Crystal & Case & Method & Remark & ¹⁷O C_Q [MHz] \\
\hline
amorphous InGaZnO4 & O atom (bonded to 3 Ga and 1 Zn; 3.28 Å from the defect) at an O vacancy holding one H (charge +1; as H on metal; the missing O was bonded to 2 In and 1 Zn; nearest metals In at 2.1 Å, In at 2.1 Å, Zn at 2.3 Å, Ga at 2.9 Å and Zn at 3.1 Å) & LAK on r2SCAN geometries & such values missed their lab check; a learned potential made the glass; the structure isn't a minimum in HSE06 & 3.94 \\